formula & symmetry & case & method & remark & result \\
\hline
tetragonal (P42/nmc) HfO2 with Sc on 6.25% of the cation sites and compensating vacancies on 1.56% of the O sites & - & clamped to the polar phase's (111) plane at +3% biaxial strain, in its own lowest orientation, one quasi-random Hf30Sc2O63 cell & DFT (r2SCAN) & the same calculation in r2SCAN+rVV10 missed its lab check; the tetragonal cell is distorted, and is tetragonal only on average & energy relative to the polar Pca21 film 3.5 meV per formula unit \\
formerly bare NbN(100) after exchanging 7.7 N per nm² for F at 3 F per N & - & removal of one surface atom as NbF5(g), in-plane supercell area: 0.78 nm2 & rev-vdW-DF2//r2SCAN+rVV10 & not checked against measurements; a rebuilt layer, which a real surface needn't reach; an upper bound; r2SCAN+rVV10's magnetism here may be an artefact; the slab may be too thin & removal energy (at the easiest site found, with any ligands taken from the surface) 4.99 eV \\
monoclinic ZrO2 & P21/c & N on O's site next to Sc on Zr's site, charge +4, at a 3-fold site of O, C1 symmetry, atom: the defect's N, with 3 O, 1 Sc and 2 Zr as neighbours & DFT (r2SCAN) & the structure may be metastable in r2SCAN & on-site force constant (stiffest axis, with all other atoms held) 37.4 eV/Å²; on-site force constant (middle axis, with all other atoms held) 28.3 eV/Å²; on-site force constant (softest axis, with all other atoms held) 20.1 eV/Å² \\
thermal atomic layer deposition of NiSi2 on the Si-terminated NiSi2(111) surface from Ni(EtCp)2 followed by Si3H8 & - & doses: 10 Pa for 2 s then 100 Pa for 10 s, with 5 s purges & a mean-field microkinetic model on optB88-vdW//rev-vdW-DF2 (worse than guessing on published processes) & this model missed its lab check; growth from the precursor alone may be false; the model has no sink for the precursor's carbon, so any that stays limits growth; saturation is unsure, as dense layers rebuild the surface; unlimited, CVD-like growth from an endless supply of gas; the amount may depend on the film's assumed reach & net Ni growth per cycle (200 °C) 20 atoms/nm²; net Si growth per cycle (200 °C) 40 atoms/nm²; net Ni growth per cycle (300 °C) 260 atoms/nm²; net Si growth per cycle (300 °C) 510 atoms/nm² \\
dissociation of adsorbed H2O into adsorbed OH and H on the Rh(111) surface precovered with 1.9 MeCp ligands per nm² & - & periodic surface cell of 1.57 square nanometres & RPBE//rev-vdW-DF2 & - & activation barrier from the adsorbed reactant 1.03 eV; reverse activation barrier from the separately adsorbed products 0.68 eV; energy of the transition state relative to the gas-phase reactant 0.92 eV \\
amorphous indium gallium zinc oxide with an atomic ratio of In:Ga:Zn = 1:3:2 & - & O atom (bonded to 1 Ga and 4 Zn; to 4 Zn without the defect; 2.89 Å from the defect) at interstitial H (charge -1; as H on metal; nearest metals In at 1.9 Å, Ga at 1.9 Å, Zn at 2.0 Å, Ga at 3.1 Å and Ga at 3.3 Å) & LAK on r2SCAN geometries & such values missed their lab check; a learned potential made the glass; usually not the lowest form at this charge; the sign means little, as η is near 1 & quadrupole coupling C_Q of ¹⁷O -2.00 MHz \\
4H-silicon carbide & - & (Be_Si–O_i) defect complex, 4H, q = -2, Si site (4 × C at 1.89–1.90 Å) & DFT (r2SCAN) & - & Bader charge of C (mean over 2 atoms 3.2 Å from the defect's centre) -2.71 e; Bader charge of Si (one atom 3.3 Å from the defect's centre) 2.77 e; Bader charge of Si (mean over 2 atoms 3.5 Å from the defect's centre) 2.74 e \\
intermediate in the gas-phase protonolysis reaction Mo(CH2CHCH2)4 + HCl → Mo(CH2CHCH2)3Cl + CH3CHCH2 & - & on the singlet surface, old Mo-C bond retained and new H-C bond formed, other reacting bonds absent & PBE0-D3(BJ)//ωB97X-D3(BJ) & not checked against measurements & enthalpy at 298 K relative to the separated reactants 52.7 kJ/mol \\